First-principles data

[B1WC] Na3VTe4 (sodium vanadium telluride) in P-43m, no. 215, on the lattice of Ag3VTe4: calculated smallest direct gap = 1.916 eV
[DFT-r2SCAN] Mg6O2OsS6 in I4/mmm, no. 139 (remark: doubtful: differences from other cells or methods may come from unequal k-meshes, smearings or other settings): largest spin moment on one atom = 1.135 μB
[GW (G0W0@HSE06)] Sn2Mg2SSe3 in P3m1: calculated band gap = 1.84 eV
[DFT-r2SCAN] Au-Pd-Ag compound Au2PdAg in Fm-3m, no. 225: density = 14.93 g/cm³, mean distance to the nearest neighbour = 2.801 Å, lattice constant a = 6.468 Å, mean distance from the Au site to its 8 nearest neighbours = 2.801 Å
[EAM (force field)] Co-Cu compound Co3Cu7 in C2/m, no. 12: bulk modulus = 127 GPa
[PET-OMat-S (machine-learned potential)] Cd7HgSe7Te in P3m1, no. 156 (remark: without LO-TO splitting): highest zone-center phonon frequency = 183 cm-1
[DFT-r2SCAN] PbRuO3 (lead ruthenium oxide) in P21/m, no. 11: formation energy = -1.10 eV/atom
[PBEsol+DMFT] Nb-V-Ni compound NbVNi4 in Pmmn, no. 59: largest lasting moment of a d shell in the paramagnet = 0.297 μB, largest instantaneous moment of a d shell = 1.919 μB, mass enhancement of the quasiparticles = 1.382